Calculated properties

Sb3Se4 [R-3m] by r2SCAN+D3(BJ) -> density of states within about 0.2 eV of the Fermi level 0.407 states/eV per atom
Po [R-3m], (10-10) surface, 12.4 Å film by DFT (PBEsol) -> density of states within about 0.2 eV of the Fermi level 0.349 states/eV per atom